DFT results

AcAs₄CsKLaLi₄ [Cm, No. 8] by r2SCAN meta-GGA -> hole mass (harmonic mean over directions) 0.405 m_e, shear modulus (Hill average) 22.96 GPa, Young's modulus (Hill average) 55.26 GPa, highest zone-centre vibration of the computed cell 381.0 cm⁻¹, energy of mixing from K2Li4LaAcAs4 and Cs2Li4LaAcAs4 in the C2/m structure 9.860 meV/atom, Poisson's ratio (Hill average) 0.204